At the r²SCAN level, NaSmTiO4 (P4/nmm) shows a volume per atom of 13 Å³/atom.